Computed values

At the r2SCAN level, Mo_Mg-doped MgZnO2 (Pmc21) at 6.25% site fraction, 1.3×10²¹ Mo/cm³ (ordered alloy, periodic array of neutral dopants, at the undoped r2SCAN lattice, site symmetry 1, no spin-orbit coupling) (remark: not checked against measurements; another form is close in energy, and other methods may prefer it) shows a Mo d-band center (minority spin, in the conduction band) relative to the valence band maximum of 4.91 eV, a minority-spin Mo d conduction-band level bottom above the VBM of 4.42 eV, a top of the minority-spin Mo d level in the conduction band above the valence band edge of 6.13 eV, an occupation of the minority-spin Mo d state in the CB of 0.0 % and a percentage of the minority-spin Mo d level in the conduction band residing on the Mo atom of 63 %.